First-principles data

| Formula | Case | Functional | Remark | Φ_n (P pointing away from the interface) [eV] | Conduction-band offset from the electrode Fermi level (P toward the interface) [eV] | Schottky barrier for holes Φ_Bp (P away from the contact) [eV] | Hole barrier height for polarization directed toward the interface [eV] |
|---|---|---|---|---|---|---|---|
| a shorted capacitor of wurtzite ZnO (0001) between Pt(111) electrodes | 8 cation planes thick, fcc Pt strained to fit the film, abrupt single-domain model | HSE06 band edges on the r2SCAN+rVV10 line-up | this method missed its lab check; carriers spilled into the film in r2SCAN+rVV10, so barriers and fields reflect a pinned band edge, not the interface | 0.33 | 0.97 | 2.22 | 1.58 |